compound  space group  method  result
LuNb3O6  R-3  r²SCAN  density 6.38 g/cm³; cohesive energy 6.92 eV/atom; states at Fermi level 0.185 per eV per atom
BaSbCl  No. 62  PBE  formation energy -1.61 eV/atom
WN2Cl4  No. 87  r2SCAN+U+rVV10  formation energy -0.62 eV/atom
RhPdO2 delafossite  -  PBE  density 8.11 g/cm³; energy above competing phases 38 meV/atom; cohesive energy 4.48 eV/atom; states at Fermi level 0.18 per eV per atom